hexagonal BN, oxygen-for-nitrogen substitution neighboring a nitrogen antisite on the boron site, at the experimental lattice constants, 0 charge state, spin-1/2, near-Cs symmetry / r2SCAN on HSE06 geometries / net unpaired spin on all boron atoms combined: 0.16 electrons / net unpaired spin on all nitrogen atoms combined: 0.82 electrons / net unpaired spin on all oxygen atoms combined: 0.03 electrons